Computed values

crystal & case & method & remark & transition-state Hirshfeld charge of the reacting silicon atom [e] & transition-state Hirshfeld charge of the reacting carbon atom [e] & transition-state Hirshfeld charge of the reacting fluorine atom [e] \\
\hline
F/NH-terminated a-Si$_3$N$_4$ (4.3 F/nm², 4.3 NH/nm²) & etch step (*N)3SiF + CHF3(g) → (*N)2SiF2 + *N(CHF2) (CHF3 breaking the Si-N back bond), at the Si that starts bonded to F at 1.58, N at 1.73, N at 1.77 and N at 1.80 Å, whose 1.73 Å bond breaks, 1.16 nm² cell & r²SCAN+rVV10 & one patch of a glass that a learned potential made; one site of one small amorphous model; the surface is metastable, as it has a lower form & 0.48 & 0.34 & -0.20 \\